- orthorhombic Ru-Pt-Ni compound Ru$_{3}$PtNi$_{2}$ [Pmma, orthorhombic], (100) surface plane, 5.6 Å thin film: HSE06 hybrid DFT calculated E$_{gap}$ 0.0 eV
- tetragonal Al$_{2}$Cu$_{2}$HfPd$_{2}$Zr [P$\bar{4}$m2, tetragonal], $\mathrm{Al_{Cu}}^{×}$, 32-atom cell, chemical potentials of the pure elements: r2SCAN meta-GGA defect formation energy -0.1 eV